First-principles data

| formula | space group | method | formation energy [eV atom⁻¹] | experiment |
|---|---|---|---|---|
| tetragonal CdSiAs2 | P-4m2 | RPA@r2SCAN | -0.1 | CdSiAs2 (I-42d): formation enthalpy = -74.5 kJ/mol |
| Y4SnN2S | P-6m2 | DFT (r2SCAN) | -1.7 | - |
| orthorhombic Li3Nb3FeOs2Sn3 | Imm2 | MACE-MPA-0 (machine-learned potential) | -0.2 | - |
| tetragonal Y3Cu2Al | P4/mmm | DFT (r2SCAN) | -0.3 | - |